First-principles data

Zr6CN2 in P-31m, (10-10) surface, 4.9 Å film by DFT (LDA) -> E_vac − E_F 3.3 eV
CaCu₂In in Pmma, (001) face, 21.5 Å film by PBEsol+D3(BJ) -> E_vac − E_F 3.5 eV
Ba₃Ge₂Mg in Ibam, (100) face, 11.5 Å film by DFT-HSE06 -> E_vac − E_F 2.7 eV
Al₃Ge₂Sc₃Zn in P6̄2m, (101̄0) face, 17.6 Å film by DFT (LDA) -> E_vac − E_F 3.6 eV